First-principles data

m-ZrO₂, C interstitial, charge +1, spin 1/2, about C1 symmetry, nucleus: O with 1 C at 1.40 Å and 3 Zr at 2.18 to 2.35 Å, 1.4 Å from the atom with the most spin
functional: DFT-HSE06
remark: this charge is never the stable one
principal component of A(¹⁷O) with the smallest absolute value: 1.90 MHz
principal component of A(¹⁷O) with the second-largest magnitude: 3.73 MHz
¹⁷O HFC principal value Aii (greatest in magnitude): -41.1 MHz
core contribution to the ¹⁷O Fermi contact term: 10.1 MHz